Calculated properties

## tetragonal KScNb$_2$O$_6$ (space group I$\bar{4}$2m, No. 121)
LAK results
near-Fermi-level density of states (DOS, window half-width ≈ 0.2 eV): 0.601 states/eV per atom

## orthorhombic RuCo$_5$ (space group Cmmm, No. 65)
DFT-HSE06 results
remark: doubtful: it relaxed to a cell whose proportions differ from the given one's by over 8%
E$_{form}$: -0.11 eV atom⁻¹

## tetragonal Ru$_2$PtAl$_3$ (space group P4/mmm, No. 123)
mBEEF results
mean atomic volume: 13.3 A^3/atom

## trigonal germanium carbide (GeC) (space group P3m1, No. 156)
DFT-r2SCAN results
near-Fermi-level density of states (DOS, window half-width ≈ 0.2 eV): 0.181 states/eV per atom

## orthorhombic InGa$_4$Sb$_5$ (space group Imm2, No. 44)
evGW0@r²SCAN results
computed E$_{gap}$: 0.81 eV

## monoclinic LaInSe$_2$ (space group Pm, No. 6)
PET-OMat-S (machine-learned potential) results
bulk modulus B$_0$: 54 GPa

## DyNbO4 (space group C2/c)
HISS results
net magnetic moment μ: 0.83 μB per atom

## Ru4NiCu3Al8 (space group Amm2), -0.5% biaxial strain in the (010) plane
DFT-r2SCAN results
cell parameter a: 2.987 Å
cell parameter along the b axis: 5.869 Å
lattice parameter c: 23.56 Å
density: 6.991 g/cc
average nearest-neighbour interatomic distance: 2.533 Å
shortest Ru–neighbor distance in the first coordination shell: 2.509 Å

## Hg6Cu (space group R-3m)
PBEsol+SOC results
near-Fermi-level density of states (DOS, window half-width ≈ 0.2 eV): 0.304 states/eV per atom

## hexagonal InYGa (space group P$\bar{6}$2m, No. 189)
DFT-HSE06 results
remark: doubtful: it includes the strain energy of another functional's geometry
E$_{form}$: -0.60 eV atom⁻¹

## Rb2TiBrCl5 (space group I4mm), +2.25% uniaxial strain along [110]
DFT-HSE06 results
cell parameter a: 7.293 Å
lattice parameter c: 10.20 Å
density: 2.915 g/cc
average nearest-neighbour interatomic distance: 2.639 Å
shortest Ti–neighbor distance in the first coordination shell: 2.329 Å
longest Ti bond length in the first coordination shell: 2.528 Å

## monoclinic C$_2$H$_6$Cl$_2$STe (space group P2$_1$, No. 4)
SevenNet-l3i5+D3(BJ) (machine-learned potential) results
E$_{form}$: -0.31 eV atom⁻¹

## tetragonal Nb$_2$Cu$_3$ (space group P4/nmm, No. 129)
DFT-PBEsol results
remark: doubtful
589 nm reflectivity: 57.27 %
refractive index at 589 nm: 2.778
589 nm extinction coefficient: 3.425

## trigonal In$_6$N$_5$As (space group P31m, No. 157), [11$\bar{2}$0] axis strained uniaxially by -2.4%
DFT-r2SCAN results
strain energy per atom: 4.234 meV/atom
axial stress under uniaxial loading (tensile positive): -3.159 GPa

## scheelite-type rubidium perrhenate, +3% biaxial strain parallel to (100)
GW (G0W0 from PBE) results
computed lowest direct band-gap energy E$_{dir}$: 7.268 eV

## orthorhombic TaAsTe (space group Immm, No. 71)
DFT-HSE06 results
mean atomic volume: 20.8 A^3/atom

## tetragonal CsCo$_2$Se$_2$ (space group I4/mmm, No. 139)
DFT (LDA) results
mean atomic volume: 20.0 A^3/atom

## hexagonal V$_5$Ta (space group P$\bar{6}$2m, No. 189)
WC results
near-Fermi-level density of states (DOS, window half-width ≈ 0.2 eV): 1.626 states/eV per atom

## triclinic AlAsSSe$_3$ (space group P1, No. 1), [010] axis strained uniaxially by +1.6%
HISS results
mean atomic volume: 27.2 A^3/atom

## rhombohedral Ag$_6$Cu (space group R$\bar{3}$, No. 148)
GFN1-xTB (tight binding) results
G$_{Hill}$: 18.21 GPa
Young's modulus (Voigt–Reuss–Hill average): 51.73 GPa
elastic stiffness coefficient c$_{11}$: 137.8 GPa
elastic stiffness coefficient c$_{12}$: 96.47 GPa
elastic stiffness coefficient c$_{13}$: 91.17 GPa
elastic stiffness coefficient c$_{33}$: 144.2 GPa

## monoclinic Ga$_2$AlB$_2$As$_5$ (space group Cm, No. 8), -0.5% biaxial strain parallel to (010)
DFT-r2SCAN results
cell parameter a: 19.66 Å
cell parameter along the b axis: 3.748 Å
lattice parameter c: 5.273 Å
density: 4.990 g/cc
average nearest-neighbour interatomic distance: 2.211 Å
shortest B–neighbor distance in the first coordination shell: 2.086 Å

## monoclinic C$_2$MgN$_2$Se$_2$ (space group P2$_1$/c, No. 14), at a pressure of 3 GPa
rVV10 results
mean atomic volume: 17.2 A^3/atom

## tetragonal strontium yttrium ruthenate (Sr$_2$YRuO$_6$) (space group P4/mmm, No. 123)
MVS results
remark: doubtful
net magnetic moment μ: 0.30 μB per atom

## tetragonal CrAl$_3$ (space group I4/mmm, No. 139), [001] axis strained uniaxially by -2%
DFT-r2SCAN results
remark: not the ground state
net magnetic moment μ: 0.65 μB per atom

## RbVN2 (space group Fd-3m)
DFT-PBEsol results
electron effective mass: 0.20 m0

## CH3N3O2S (space group P-1), at 1.5 GPa
RS-DDH results
computed lowest direct band-gap energy E$_{dir}$: 7.488 eV

## monoclinic InSbSe$_2$ (space group C2/m, No. 12)
SOGGA results
E$_{form}$: -0.29 eV atom⁻¹

## monoclinic Ti$_3$Se$_4$ (space group C2/m, No. 12)
r²SCAN-L results
remark: doubtful
largest on-site spin moment: 0.551 μ_B

## PbZnSSe (space group P63mc)
SCAN results
remark: doubtful
hole effective mass m$_h$* harmonically averaged over directions: 0.600 m0

## InTaO4 (space group Cmc21)
DFT (LDA) results
computed lowest direct band-gap energy E$_{dir}$: 2.254 eV

## tetragonal Ca$_2$VO$_4$ (space group I4/mmm, No. 139)
WC results
remark: doubtful: it includes the strain energy of another functional's geometry
E$_{form}$: -3.03 eV atom⁻¹

## orthorhombic NiPt$_2$AgAl$_4$ (space group Pmmm, No. 47)
MACE-MPA-0 (machine-learned potential) results
remark: doubtful: it relaxed to a cell whose proportions differ from the given one's by over 8%
minimum optical phonon frequency ω$_{min}$ at the Γ point (imaginary modes negative): 23.89 cm-1